Calculated properties

compound, space group, theory, remark, formation energy [eV per atom], observed
Cu2MnIn, Fm-3m, r²SCAN+D4, -, -0.05, -
rock-salt calcium sulphide, -, MS2, -, -2.34, formation enthalpy -482 kJ/mol (cubic)
YbB6 (ytterbium hexaboride), #221, PBE0, -, -0.44, -
NaAsS2, #14, r²SCAN, -, -0.72, -
YTe3 (yttrium tritelluride), #63, revPBE, it relaxed far from the starting structure, -0.93, -
Ce3Pd3Bi4, #220, BLYP, -, -0.78, -
L12 CrPt3, #221, HSE06+D3, -, -0.33, -
Cs2AgInCl6 double perovskite, Fm-3m, PBE+D3, -, -1.53, -